First-principles data

According to HSE06, a neutral Ir antisite on the Co site (IrCo) (next to 4 Fe and 8 Ir) in tetragonal FeIr₄Co₃ (I4/mmm) (supercell of 32 atoms) has a density of states within about 0.4 eV of the Fermi level of 0.543 states/eV per atom, a spin polarisation near the Fermi level of 12.28 %, a net spin moment of the cell of 44.27 μB and a largest spin moment on one atom of 3.564 μB.